Computed values

compound; system; method; remark; result
C interstitial at the asymmetric Σ75 (3 -4 0)/(2 -11 10) grain boundary in fcc Ir (misorientation 52.2°); rank 82 among 160 sites, lowest MLIP energy first, solute density 0.9 nm⁻²; r2SCAN + Landauer transport; this method missed its lab check on pure metals' clean boundaries; "change in specific resistance relative to the clean grain boundary 0.021 fΩ m²; RA product 0.608 fΩ m²; mean probability of electron backscattering into the (3 -4 0) grain for incidence from that grain 55.5 %; mean probability of electron backscattering into the (2 -11 10) grain for incidence from that grain 54.8 %; Landauer–Büttiker conductance per unit area 0.9079 ×10¹⁵ S/m²"
Zn at the Σ5 [001] symmetric tilt grain boundary with (310) boundary plane in fcc Cu; sitting substitutionally on Cu positions, solute excess counted as 4.95 solute atoms per nm²; PBEsol + Landauer transport; "the same calculation in r2SCAN missed its lab check on pure metals' clean boundaries; may not be converged"; "change in specific resistance relative to the clean grain boundary -0.019 fΩ m²; RA product 0.132 fΩ m²; mean electron reflectance 13.2 %; Landauer–Büttiker conductance per unit area 0.9975 ×10¹⁵ S/m²"
Co substituting for Al at the Σ3 (112)[1-10] symmetric tilt grain boundary in CsCl-type NiAl; 2.49 solute atoms per nm²; r2SCAN + Landauer transport; "this method missed its lab check on pure metals' clean boundaries; the functionals differ widely on the added resistance; what a magnetic solute adds depends strongly on the functional; may not be converged"; "change in specific resistance relative to the clean grain boundary 0.097 fΩ m²; RA product 0.388 fΩ m²; mean electron reflectance 28.9 %; Landauer–Büttiker conductance per unit area 0.7445 ×10¹⁵ S/m²"
Si at the symmetric Σ5 (210)[001] tilt GB in Mo (bcc); sitting substitutionally on Mo positions, solute excess counted as 1.13 solute atoms per nm²; LAK + Landauer transport; "the same calculation in r2SCAN missed its lab check on pure metals' clean boundaries; may not be converged"; "change in specific resistance relative to the clean grain boundary 0.024 fΩ m²; RA product 1.02 fΩ m²; mean electron reflectance 54.2 %; Landauer–Büttiker conductance per unit area 0.5339 ×10¹⁵ S/m²"
B at the Σ3(111)[1-10] coherent twin boundary in fcc Rh; interstitially segregated, 1.33 solute atoms per square nanometre; PBEsol + Landauer transport; "the same calculation in r2SCAN missed its lab check on pure metals' clean boundaries; the solute hardly binds there; the solute's site lies off the boundary plane; may not be converged"; "change in specific resistance relative to the clean grain boundary 0.0254 fΩ m²; RA product 0.103 fΩ m²; mean electron reflectance 18.5 %; Landauer–Büttiker conductance per unit area 1.792 ×10¹⁵ S/m²"
hcp-Ru Σ7 (0001) twist GB with W at the boundary; sitting substitutionally on Ru positions, solute excess counted as 2.26 solute atoms per nm²; r2SCAN + Landauer transport; "this method missed its lab check on pure metals' clean boundaries; may not be converged"; "change in specific resistance relative to the clean grain boundary 0.060 fΩ m²; RA product 0.687 fΩ m²; mean electron reflectance 53.7 %; Landauer–Büttiker conductance per unit area 0.7811 ×10¹⁵ S/m²"
Ru substituting for Al at the Σ3 (112)[1-10] symmetric tilt grain boundary in CsCl-type RuAl; 2.29 solute atoms per nm²; LAK + Landauer transport; "the same calculation in r2SCAN missed its lab check on pure metals' clean boundaries; may not be converged"; "change in specific resistance relative to the clean grain boundary 0.504 fΩ m²; RA product 1.20 fΩ m²; mean electron reflectance 62.1 %; Landauer–Büttiker conductance per unit area 0.5171 ×10¹⁵ S/m²"
Si substituting for Al at the Σ3 (112)[1-10] symmetric tilt grain boundary in L12 Al3Sc; 1.22 solute atoms per nm²; PBEsol + Landauer transport; "the same calculation in r2SCAN missed its lab check on pure metals' clean boundaries; may not be converged"; "change in specific resistance relative to the clean grain boundary -0.030 fΩ m²; RA product 1.70 fΩ m²; mean electron reflectance 49.0 %; Landauer–Büttiker conductance per unit area 0.2878 ×10¹⁵ S/m²"
substitutional Mn (Si site) at the (110) twin boundary of NiSi in the MnP structure; 2.94 solutes per nm² of boundary; LDA + Landauer transport; "the same calculation in r2SCAN missed its lab check on pure metals' clean boundaries; what a magnetic solute adds depends strongly on the functional; may not be converged"; "change in specific resistance relative to the clean grain boundary 0.46 fΩ m²; RA product 1.60 fΩ m²; mean electron reflectance 49.8 %; Landauer–Büttiker conductance per unit area 0.3107 ×10¹⁵ S/m²"
interstitial C at the Σ3 (112)[1-10] symmetric tilt grain boundary in fluorite CoSi2; 0.96 solutes per nm² of boundary; r2SCAN + Landauer transport; "this method missed its lab check on pure metals' clean boundaries; may not be converged"; "change in specific resistance relative to the clean grain boundary 0.060 fΩ m²; RA product 1.76 fΩ m²; mean electron reflectance 58.8 %; Landauer–Büttiker conductance per unit area 0.3338 ×10¹⁵ S/m²"